CsNaMg2As2 (space group P4mm)
functional: r2SCAN+rVV10
mean Bader basin volume (Cs): 43.0 Å³
mean Bader basin volume (Na): 12.7 Å³
mean Bader basin volume (Mg): 6.8 Å³
mean Bader basin volume (As): 51.0 Å³

Y3RhAl3Sn2 (space group P-62m)
functional: r2SCAN
mean Bader basin volume (Y): 16.4 Å³
mean Bader basin volume (Rh): 32.4 Å³
mean Bader basin volume (Al): 14.3 Å³
mean Bader basin volume (Sn): 35.7 Å³

ZnPtF6 (space group R-3)
functional: r2SCAN
mean Bader basin volume (Zn): 8.4 Å³
mean Bader basin volume (Pt): 12.1 Å³
mean Bader basin volume (F): 13.0 Å³

Gd2US5 (space group Pnma)
functional: r2SCAN
mean Bader basin volume (Gd): 16.6 Å³
mean Bader basin volume (U): 18.6 Å³
mean Bader basin volume (S): 24.7 Å³